| Compound | System | Theory | Remark | Result |
|---|---|---|---|---|
| α-cristobalite SiO2(101) with 4.9 single silanols per nm² | surface O atom (bonded to Si, and to Al of the adsorbate; 0.3 Å below the adsorbate-free surface's top heavy atom) beside the adsorbed product of the step O-SiMe3* + AlMe3 → O-AlMe2* + SiMe4 (earlier: SiMe3(NMe2) binds at O-H and loses NMe2 as HNMe2), coverage 0.61 per nm² | r2SCAN on r2SCAN+rVV10 geometries | the product may have lower forms | Bader atomic charge q(O) in the electronic ground state -1.63 e; Bader charge on O in the core-hole state, including the charge of the hole -0.90 e |
| hydroxylated MgO(111), with 13.1 bridging OH per nm², after replacing 9.8 OH per nm² by Cl | 0.92 nm² cell | r2SCAN+rVV10 | a rebuilt layer, which a real surface needn't reach; this coverage is unstable against its neighbours, or a lower structure was missed | initial-state mean Bader charge of the surface magnesium atoms that go on to bond 1 added Cl 1.75 e; mean Bader charge of surface Mg bonded to 1 added Cl, after modification 1.74 e; average backbond length to O before the modification for surface Mg bound to 1 of the added Cl (intact backbonds only) 2.077 angstrom; avg. Mg-O back bond length, modified surface, intact bonds, surface Mg with 1 added Cl 2.024 angstrom |
| Co(CO)3(NO) adsorbed on CoSi(100) exposing both Co and Si atoms | - | rev-vdW-DF2 | a pose with a barely broken bond is lower; some starts fell apart, so it may be short-lived | vibrational zero-point energy change accompanying adsorption 0 eV; net charge of the adsorbed species by Bader analysis -1.27 e; change in work function due to adsorption of one adsorbate per 1.17 nm² 0.43 eV; highest harmonic vibrational frequency of the adsorbate 2047 cm-1 |
| a-InGaZnO4 at a low density of 4.75 g/cm³ | O atom (neighbours Zn at 1.87 Å (which has 4 O), In at 2.03 Å (4 O), In at 2.05 Å (5 O); 2.51 Å from the defect) at an O vacancy holding one H (charge +1; as H on metal; the missing O was bonded to 3 In; nearest metals In at 2.2 Å, In at 2.2 Å, In at 3.0 Å, Zn at 3.2 Å and In at 3.7 Å) | r2SCAN ΔSCF | not checked against measurements; a learned potential made the glass; without the cell's charged background, about 0.2 eV higher per unit of positive charge | core-electron binding energy shift ΔCEBE of O 1s from the O mean in the defect-free film -0.07 eV |
| Cu(111) (clean surface) | Al atom (bonded to 2 C and Cl, and to 3 Cu of the surface) of intact adsorbed AlMe2Cl, adsorbate coverage of 1.14 per nm² | RPBE ΔSCF on r2SCAN+rVV10 geometries | its lab check passed, but had no case like this; its calibration, in a metal, may not carry over | Al 2p3/2 BE (vs. EF, one-point calibration to experiment) 72.61 eV |
| GaN | antimony dopant on a nitrogen site (Sb(N)), charge +1, spin 1/2, about C1 symmetry, nucleus: Sb with 4 Ga at 2.40 to 2.48 Å, part of the defect and with the most spin | PBEsol on HSE06 geometries | the isotropic part lacks core polarization; in a test radical the isotropic part was over 25% off the all-electron value | isotropic part of the ¹²¹Sb hyperfine tensor -35.8 MHz; anisotropic ¹²¹Sb hyperfine constant b (A∥ = a + 2b) 340 MHz |
| gas-phase dissociative electron attachment e⁻ + TiMeCl → TiCl⁻ + CH3 | - | B2GP-PLYP-D3(BJ)//ωB97X-D3(BJ) | not checked against measurements | 0 K thermochemical limit for the reaction 1.57 eV |
| Ru(0001) (clean surface) | F atom (bonded to W; F-W 1.88 Å) of intact adsorbed WF6, adsorbate coverage of 0.99 per nm² | r2SCAN ΔSCF on r2SCAN+rVV10 geometries | its lab check passed, but had no case like this | F 1s BE (vs. EF, one-point calibration to experiment) 683.30 eV |